Simulation summary

crystal; space group; theory; result
CuAlTeSe; I212121; r2SCAN; "maximum longitudinal piezoelectric stress coefficient 0.01 C/m²; piezoelectric coefficient d_33 maximized over crystal orientation 0.1 pC/N; highest shear-mode piezoelectric charge coefficient 0.6 pC/N; magnitude of d_h 0.0 pC/N; largest longitudinal open-circuit electric field per unit uniaxial stress 1.4 mV m/N; maximum k_t² 0.0 %"
SrVF6; P-1; r²SCAN+U; formation enthalpy -3.52 eV per atom